Compound, Symmetry, System, Functional, Remark, Surface energy per unit area [J/m2]
intermetallic CrAu8Ag2(001) surface, "P-1, triclinic", 7.6 Å thick film, r2SCAN meta-GGA, not the ground state; doubtful: it includes the strain energy of another functional's geometry, 1.10
intermetallic MgTaIrZn(110) surface, "F-43m, cubic", 13.3 Å thick film, r2SCAN meta-GGA, -, 1.86